Compound; System; Functional; Remark; Binding energy of the Rh 3d5/2 photoemission line (zero at the Fermi level, calibrated using one measured line) [eV]; Rhodium 3d5/2 core-electron binding energy shift (ΔCEBE) from the same level in the substrate [eV]
bare Rh(111); "surface Rh atom (bonded to 9 Rh, and to O of the adsorbate; 0.1 Å above the adsorbate-free surface's top heavy atom) beside intact adsorbed SiMe3(OMe), coverage 1.01 per nm²"; RPBE ΔSCF on r2SCAN+rVV10 geometries; its lab check passed, but had no case like this; 306.88; -0.34